DFT results

TbTl2KBr6 (R3)
functional: r²SCAN+rVV10
mean electron effective mass: 1.80 electron masses

CsSnSb (P63mc)
functional: r²SCAN+rVV10 shifted to the HSE06 gap
refractive index at long wavelengths: 3.24
electronic permittivity: 10.5
refractive index at 589 nm: 3.82
birefringence at long wavelengths: 0.347
birefringence at 589 nm: 1.042
onset of direct absorption at 1 per μm: 0.72 eV

Au2Cu (I4/mmm)
functional: DFT-r2SCAN
remark: metallic, and in good metals electrons carry most of the heat
electronic thermal conductivity by Wiedemann Franz at 300 K: 210 W/(m K)
bulk over shear modulus: 5.66
longitudinal sound speed: 3.41 km/s
transverse sound speed: 1.29 km/s
mean sound speed: 1.47 km/s
Debye temperature: 175 K
minimum lattice thermal conductivity: 0.54 W/(m K)

MnYBa2Te5 (Cmc2_1)
functional: r²SCAN+rVV10
net magnetic moment: 0.44 μB per atom

BaTi6O13 (barium hexatitanate) (P-1)
functional: DFT-r2SCAN
mean Bader charge (Ba): 1.68 e
mean Bader charge (Ti): 2.34 e
mean Bader charge (O): -1.21 e

Cd2Rb3F7 (I4/mmm)
functional: DFT-r2SCAN
field gradient Vzz (Cd): -1.79 ×10²¹ V/m²
field gradient's asymmetry (Cd): 0.00

PrB2C2 (P4/mbm)
functional: DFT-r2SCAN
reflectance (450 nm): 24 %
reflectance (550 nm): 23 %
reflectance (633 nm): 30 %
reflectance (650 nm): 31 %

IrRuLa2P2O2 (P-4m2)
functional: DFT-r2SCAN
states at the Fermi level per eV per atom of its element (La 5d): 0.095
states at the Fermi level per eV per atom of its element (La 4f): 0.030
states at the Fermi level per eV per atom of its element (Ru 4d): 0.26
states at the Fermi level per eV per atom of its element (Ir 5d): 0.17
states at the Fermi level per eV per atom of its element (P 3p): 0.16
states at the Fermi level per eV per atom of its element (O 2p): 0.019

Al3Na4Si9O24Cl (P1)
functional: DFT-r2SCAN
mean Bader basin volume (Na): 9.5 Å³
mean Bader basin volume (Al): 3.5 Å³
mean Bader basin volume (Si): 2.7 Å³
mean Bader basin volume (O): 17.8 Å³
mean Bader basin volume (Cl): 44.1 Å³

Mn2Ba2S5 (P4/mmm)
functional: DFT-r2SCAN
volume: 24.1 Å³ per atom

MnSbF2 (R-3m)
functional: r²SCAN+U+rVV10
remark: elastically unstable
elastic constant (C11): 94.6 GPa
elastic constant (C12): 55.9 GPa
elastic constant (C13): 9.5 GPa
elastic constant (C33): 23.0 GPa
elastic constant (C44): -1.5 GPa
elastic constant (C14): 0.1 GPa

SrV2As2 (I4/mmm)
functional: DFT-r2SCAN
volume: 20.6 Å³ per atom